Simulation summary

| Crystal | Symmetry | System | Method | Remark | Defect formation enthalpy ΔH$_{f}$ [eV] |
|---|---|---|---|---|---|
| InGa$_{6}$P$_{2}$As$_{5}$ | Imm2 | neutral P$_{As}$ defect (site 1 of 5), 28-atom cell, from the pure elements | PBEsol | - | -0.1 |
| Ca$_{2}$Au$_{3}$Zn$_{4}$Al intermetallic | P$\bar{4}$m2 | neutral V$_{Zn}$ defect (site 3 of 3), 30-atom cell, from the pure elements | PET-MAD-S 1.6 (machine-learned potential) | - | 0.7 |
| YSc$_{3}$C$_{2}$S$_{2}$ | P3m1 | neutral V$_{S}$ defect (next to 6 Sc), 32-atom cell, from the pure elements | r²SCAN | - | 4.6 |
| HfTaSe2Te2 | P-1 | neutral Te-on-Se antisite (next to 2 Hf and 1 Ta), 24-atom cell, from the pure elements | vdW-DF-cx | doubtful: it includes the strain energy of another functional's geometry | 0.8 |
| Ge7Si3 | Cm | neutral Ge vacancy (site 2 of 7), 30-atom cell, Si-rich | PBEsol | - | 2.8 |
| Sc$_{2}$IrInO$_{8}$ (scandium iridium indium oxide) | Cmmm | neutral Ir$_{Sc}$ defect, 24-atom cell, from the pure elements | PBEsol | - | 5.9 |
| Cd$_{2}$SnO$_{4}$ (cadmium tin oxide) | Pbam | neutral V$_{Sn}$ defect, 28-atom cell, from the pure elements | r²SCAN | - | 11.4 |
| CaPdO$_{3}$ (calcium palladium oxide) | Cmcm | neutral V$_{Ca}$ defect, 30-atom cell, from the pure elements | BEEF-vdW | doubtful: it includes the strain energy of another functional's geometry | 7.7 |
| CrAs2 | Pnn2 | neutral Cu interstitial, 36-atom cell, As-rich | LDA | doubtful: it includes the strain energy of another functional's geometry | 1.2 |
| Mo$_{8}$P$_{5}$ (molybdenum phosphide) | Pm | neutral V$_{P}$ defect (site 3 of 5), 26-atom cell, Mo-rich | LDA | doubtful: it includes the strain energy of another functional's geometry | 2.2 |
| SiAs | - | neutral V$_{Si}$ defect (site 2 of 3) in a sheet, 36-atom cell, As-rich | LDA | doubtful: it includes the strain energy of another functional's geometry | 2.1 |
| WMnO4 | Cmcm | neutral H interstitial, 36-atom supercell, referenced to the pure elements | PBEsol | not the ground state | 1.1 |